Simulation summary

Formula	Space group	System	Method	Result
orthorhombic MnAl6	-	Cd_Al (site 1 of 3), 1 out of 36	SCAN+rVV10	density of states within about 0.4 eV of the Fermi level 0.335 states/eV per atom
CoNiAs	P-62m, No. 189	(10-10) surface plane, 15.6 Å slab	DFT-r2SCAN	surface energy 1.6 J/m2
MnNi4Ge	C2/m	(100) surface, 15.0 Å film	HSEsol	work function 4.0 eV
Ge2Bi2Se5	Cm, No. 8	-	PET-MAD-S 1.6 (machine-learned potential)	energy of formation -0.3 eV/atom